Calculated properties

Si9C in R3m, no. 160, (11-20) slab, 3.7 Å film | PET-MAD-S 1.6 (machine-learned potential) | surface energy per unit area: 1.00 J/m^2
SnGe2O6 in C2, no. 5 | optB86b-vdW | me*: 0.48 m₀
Bi3Se4 in R-3m, no. 166, nanosheet, 1 layer | PBE+D3(BJ) | cleaving energy: 0.39 J/m^2
MoGe2 in Pnma, (100) surface, 9.5 Å film | PBEsol | nearest-neighbor distance averaged over all atoms: 2.570 Å | film thickness measured between the outermost atomic centers: 8.447 Å | separation of the closest pair of atoms: 2.537 Å
AlInO3 in R3c, no. 161 | MACE-MPA-0 (machine-learned potential) (remark: without LO-TO splitting) | maximum zone-center phonon frequency (no LO-TO splitting): 650 cm^-1
ordered Hf0.5Zr0.5O2 in P21, no. 4, (100) slab, 15.1 Å film | PBEsol | surface energy per unit area: 1.90 J/m^2
ordered Hf0.25Ti0.75O2 in Cmmm, no. 65, neutral titanium vacancy (VTi) (site 1 of 2), 24-atom cell | PBEsol | mean radial displacement of the defect's first coordination shell (positive outward): 0.186 Å | maximum host-atom displacement: 0.309 Å
SnGeSTe in R3m, no. 160, substitutional selenium impurity at the tellurium site (SeTe), 1 in 7 | PW91 | calculated widest DOS gap near the Fermi level EF: 0.505 eV | calculated energy separation between the highest filled and lowest empty states: 0.505 eV